Simulation summary

r²SCAN gives oxygen vacancy near the a-HfO<sub>2</sub>/a-InGaZn<sub>4</sub>O<sub>7</sub> interface (1.8 Å from interface 1 on the amorphous InGaZn<sub>4</sub>O<sub>7</sub> side) (remark: one site in one model; one charge is only metastable; the glass itself may hold the carrier; a lower structure may be missing; the same calculation in HSE06 missed its lab check) a trap energy E<sub>T</sub> − E<sub>V</sub> for the +2/0 transition, with respect to the a-InGaZn<sub>4</sub>O<sub>7</sub> valence band of 2.17 eV.